First-principles data

Cr2NiAu (P4/mmm, #123) by GGA-PBEsol => K_0 182 GPa